DFT results

wurtzite AlN, beryllium–silicon defect pair (Be(Al)–Si(Al)), charge +1, spin 1/2, about Cs symmetry, nucleus: N with 4 Al at 1.89 Å, 2.89 Å from the atom with the most spin | PBEsol on HSE06 geometries | a_iso(¹⁴N) 2.38 MHz | ¹⁴N anisotropic hyperfine constant b (A∥ = a + 2b) 3.10 MHz | ¹⁴N quadrupole coupling constant e²qQ/h 0.30 MHz | integrated spin magnetization in the atom's Voronoi volume 0.058 electrons
α-cristobalite SiO2(101) with 4.9 NH2 per nm², Zr atom (in C6H18N3Zr; bonded to 3 N, and to 2 N of the surface) of the adsorbed product of the step N-H* + Zr(NMe2)4 → N-Zr(NMe2)3* + HNMe2, coverage 0.61 per nm² | PBEsol ΔSCF on r2SCAN+rVV10 geometries (remark: not checked against measurements; one of several forms of this termination; the surface is metastable, as it has a lower form; the product may have lower forms; less sure for a transition metal in a compound) | Zr 3d5/2 binding energy shift referenced to Zr bonded to 4 N in gas-phase tetrakis(dimethylamido)zirconium -0.53 eV